| crystal | space group | theory | εs |
|---|---|---|---|
| rhombohedral CuCs5As2 | R-3m, no. 166 | DFT (r2SCAN) | 16.1 |
| Mg4SSe2Te | R3m | DFT (PBEsol) | 7.5 |